We ran r²SCAN on solute K atoms in Re (P6₃/mmc, No. 194) (remark: this method missed its lab check on differences between solutes; may not be converged with the cell's size; this route is in doubt) and found that its equilibrium activation energy for diffusion by the vacancy mechanism, relative to its most stable site is 3.68 eV. We ran r²SCAN on solute Bi atoms in Rh (Fm-3m, No. 225) (remark: this method missed its lab check on differences between solutes) and found that its equilibrium activation energy for diffusion by the vacancy mechanism, relative to its most stable site is 3.20 eV.